First-principles data

[EV93] Mg₆S₂Te₃Se in Cm: theoretical lowest direct bandgap = 2.307 eV
[HSE] radium strontium selenide Ra₃SrSe₄ in Cmmm: theoretical energy gap = 2.99 eV
[GGA-PBEsol] ScHfCu₄ intermetallic in P4/mmm (remark: without LO-TO splitting): ω_max(Γ) = 262 cm⁻¹
[HSE] AuPd intermetallic in Pmmn, with the lattice vectors of AuCu: theoretical energy gap = 0.00 eV